| Compound | Symmetry | System | Functional | Result |
|---|---|---|---|---|
| S2SnZn | No. 12 | - | PET-OMat-S (machine-learned potential) | lowest Γ-point phonon frequency excluding acoustic modes (imaginary reported as negative) -143.0 cm-1 |
| NPdZr2 | No. 194 | - | PBEsol | lowest Γ-point phonon frequency excluding acoustic modes (imaginary reported as negative) 49.20 cm-1; ab-plane electron-phonon resistivity at 300 K 59.63 μΩ cm; ρph(300 K) along c 96.03 μΩ cm; electron-phonon mass enhancement parameter λ 0.849; electron mean free path at 300 K 1.977 nm |
| PdF4 | Fdd2 | +1.6% biaxial strain in the (001) plane | PBEsol | lowest Γ-point phonon frequency excluding acoustic modes (imaginary reported as negative) 40.33 cm-1 |
| AlNbNi2 | No. 194 | - | SevenNet-0 (machine-learned potential) | lowest Γ-point phonon frequency excluding acoustic modes (imaginary reported as negative) 71.19 cm-1 |
| FeNi2Te4 | C2/m | - | PET-OMat-S (machine-learned potential) | lowest Γ-point phonon frequency excluding acoustic modes (imaginary reported as negative) 55.86 cm-1 |
| B3N4Ti | No. 6 | - | PET-OMAD-S (machine-learned potential) | lowest Γ-point phonon frequency excluding acoustic modes (imaginary reported as negative) 186.0 cm-1 |
| As4In5Sb | No. 160 | ε_[11-20] = +1.5%, uniaxial | PBEsol | lowest Γ-point phonon frequency excluding acoustic modes (imaginary reported as negative) 26.63 cm-1 |
| Br4Cu2KLi | No. 23 | ε_[010] = +0.5%, uniaxial | HSE06 | lowest Γ-point phonon frequency excluding acoustic modes (imaginary reported as negative) 31.75 cm-1 |
| Bi2GeO5 | No. 36 | +1% biaxial strain parallel to (001) | PBEsol | lowest Γ-point phonon frequency excluding acoustic modes (imaginary reported as negative) 55.88 cm-1; ⟨ε∞⟩ 5.406; polarization-averaged long-wavelength refractive index 2.325 |
| AgNbNi | No. 194 | - | r2SCAN | lowest Γ-point phonon frequency excluding acoustic modes (imaginary reported as negative) 35.24 cm-1 |
| GaLi3 | No. 225 | - | LDA | lowest Γ-point phonon frequency excluding acoustic modes (imaginary reported as negative) 216.8 cm-1 |
| AlSeTi | No. 129 | - | r2SCAN | lowest Γ-point phonon frequency excluding acoustic modes (imaginary reported as negative) 112.4 cm-1 |
| As2CsMg4P | No. 123 | +1% biaxial strain parallel to (100) | HSE06 | lowest Γ-point phonon frequency excluding acoustic modes (imaginary reported as negative) 34.48 cm-1 |
| Cu2InLaO4 | No. 164 | -3% biaxial strain parallel to (0001) | HSE06 | lowest Γ-point phonon frequency excluding acoustic modes (imaginary reported as negative) 33.54 cm-1 |
| Co2LaMgP2 | No. 164 | - | HSEsol | lowest Γ-point phonon frequency excluding acoustic modes (imaginary reported as negative) 111.1 cm-1 |
| CoNiPt4 | No. 123 | uniaxial ε_[100] = +2.25%, ε⊥ = 0 | EAM (force field) | lowest Γ-point phonon frequency excluding acoustic modes (imaginary reported as negative) 56.90 cm-1 |
| AgGa2LiSe4 | No. 82 | - | r2SCAN | lowest Γ-point phonon frequency excluding acoustic modes (imaginary reported as negative) 45.67 cm-1; ⟨ε∞⟩ 6.343; polarization-averaged long-wavelength refractive index 2.519 |
| Al2Mn5 | No. 12 | under an applied pressure of 6 GPa | PBEsol | lowest Γ-point phonon frequency excluding acoustic modes (imaginary reported as negative) 203.7 cm-1 |
| ε-Cu3Sn | Pmmn | +4.5% shear strain between [010] and [100] | r2SCAN | lowest Γ-point phonon frequency excluding acoustic modes (imaginary reported as negative) 91.81 cm-1 |
| GeHgS | No. 156 | +1.2% biaxial strain parallel to (0001) | rVV10 | lowest Γ-point phonon frequency excluding acoustic modes (imaginary reported as negative) 25.73 cm-1 |
| H4K4SSe2Te | No. 8 | - | PET-OMat-S+D3(BJ) (machine-learned potential) | lowest Γ-point phonon frequency excluding acoustic modes (imaginary reported as negative) 32.12 cm-1 |
| N2SeZr2 | No. 194 | under biaxial strain of +1% in the (0001) plane, other dimensions fixed | HSE06 | lowest Γ-point phonon frequency excluding acoustic modes (imaginary reported as negative) 69.69 cm-1 |
| PtS6Zr2 | No. 164 | uniaxial ε_[1-100] = +3%, ε⊥ = 0 | r2SCAN+D3(BJ) | lowest Γ-point phonon frequency excluding acoustic modes (imaginary reported as negative) 24.85 cm-1 |
| Al3GaSb4 | No. 160 | - | r2SCAN | lowest Γ-point phonon frequency excluding acoustic modes (imaginary reported as negative) 41.82 cm-1 |
| Nb5Pd | No. 65 | -1% biaxial strain parallel to (010) | PET-OMat-S (machine-learned potential) | lowest Γ-point phonon frequency excluding acoustic modes (imaginary reported as negative) 111.4 cm-1 |
| orthorhombic lead(II) oxide | - | -1% biaxial strain parallel to (100) | rVV10 | lowest Γ-point phonon frequency excluding acoustic modes (imaginary reported as negative) 57.41 cm-1 |
| Ge5SSe3Te | No. 160 | - | MACE-MPA-0 (machine-learned potential) | lowest Γ-point phonon frequency excluding acoustic modes (imaginary reported as negative) 34.60 cm-1 |
| AgNbNiTa | No. 99 | - | PBEsol | lowest Γ-point phonon frequency excluding acoustic modes (imaginary reported as negative) 103.2 cm-1 |
| AlC2NbTi2 | No. 156 | - | MACE-MPA-0 (machine-learned potential) | lowest Γ-point phonon frequency excluding acoustic modes (imaginary reported as negative) 60.44 cm-1 |
| CdMgTe4Zn2 | No. 6 | - | PET-MAD-S 1.6 (machine-learned potential) | lowest Γ-point phonon frequency excluding acoustic modes (imaginary reported as negative) 39.00 cm-1 |
| CdGa2Pt2 | No. 164 | - | HSE06 | lowest Γ-point phonon frequency excluding acoustic modes (imaginary reported as negative) 83.65 cm-1 |
| N3Nb2Ta | No. 44 | - | SevenNet-l3i5+D3(BJ) (machine-learned potential) | lowest Γ-point phonon frequency excluding acoustic modes (imaginary reported as negative) 64.07 cm-1 |